formula & space group & functional & remark & result \\
\hline
Ba$_{8}$Sn$_{4}$S$_{15}$ & Pca2$_{1}$, No. 29 & BLYP & it relaxed far from the starting structure & length of lattice vector a 29.718 Å; b 8.982 Å; cell length c 26.119 Å \\
Na$_{2}$CdGe$_{2}$Se$_{6}$ & Cc, No. 9 & PBE0 & - & length of lattice vector a 7.757 Å; b 13.294 Å; cell length c 12.243 Å; ∠(a, c) 98.79 deg \\